Calculated properties

(001) monoclinic ordered GaP0.5As0.5 surface (space group C2/m), d_slab = 13.6 Å | DFT (PBE) | work function φ: 4.98 eV